Simulation summary

[r²SCAN] TaNb5As2P4 (P1): mean distance from Ta to its 6 nearest neighbours = 2.571 Å
[r²SCAN] Ta3NbN4O4 (Cm): mean distance from Ta to its 6 nearest neighbours = 2.059 Å, mean distance from Nb to its 6 nearest neighbours = 2.048 Å
[r²SCAN] Mg4TaNbN6 (C2): mean distance from Ta to its 6 nearest neighbours = 2.104 Å, mean distance from Nb to its 6 nearest neighbours = 2.112 Å
[r²SCAN] TaNbCr4C4N2 (Imm2): mean distance from Ta to its 6 nearest neighbours = 2.178 Å
[r²SCAN] BaTaNbO6 (Cm): mean distance from Ta to its 6 nearest neighbours = 2.020 Å, mean distance from Nb to its 6 nearest neighbours = 2.027 Å